Computed values

La3Ni2RhPt6 (space group R-3m) / r2SCAN / d ln M/d ln V 2.51 / bulk modulus under hydrostatic loading 162 GPa
Ag(PF6)2 (space group P-1) / r2SCAN+rVV10 / closest P–F contact distance 1.55 Å / closest Ag–F contact distance 2.11 Å
Fe3Si (space group P6_3/mmc) / r2SCAN / electric field gradient V_zz at Fe 2.59 ×10²¹ V/m² / η_Q(Fe) 0.22 / electric field gradient V_zz at Si -0.44 ×10²¹ V/m² / η_Q(Si) 0.00
C14H18BrNO3 (space group P-1) / HSE06 / calculated bandgap energy 3.52 eV
Ru2P (space group Pnma) / r2SCAN / real part of the dielectric function at 633 nm 2.8 / ε″(633 nm) 32
Sc4Ni3Zn (space group P4/mmm) / r2SCAN / ⟨V_Bader⟩(Sc) 11.2 Å³ / ⟨V_Bader⟩(Ni) 21.4 Å³ / ⟨V_Bader⟩(Zn) 21.2 Å³
NbV5Ru4 (space group P4/mmm) / r2SCAN / worst-axis ρ_0λ 55.5 ×10⁻¹⁶ Ω m²
Ca3SbBr3 (space group Pm-3m) / r2SCAN + spin-orbit coupling / band gap E_g including spin-orbit coupling (r2SCAN) 1.79 eV